{"compound": "Sc2RuCo", "space_group": "Fm-3m", "system": "(110) surface, 4.4 Å film", "method": "PBEsol+SOC", "net moment [μB per atom]": 0.2}
{"compound": "Ga3AlNAs3", "space_group": "Pmm2", "system": "Ti substituting for Ga (site 3 of 3), 1 in 12", "method": "r2SCAN+D3(BJ)", "substitution energy [eV]": -1.7}